Simulation summary

formula, space group, functional, crystal elongation from the Wulff construction, particle flatness (Wulff model), fractional area of the dominant set of symmetry-equivalent faces on the Wulff polyhedron [%], weighted surface energy of the Wulff shape [J m⁻²], formation energy at a particle size of 5 nm [eV/atom], sphericity Ψ of the equilibrium particle shape
TiTe₅, "Cmcm, no. 63", r2SCAN+D4, 1.31, 2.46, 48, 0.23, -0.343, 0.78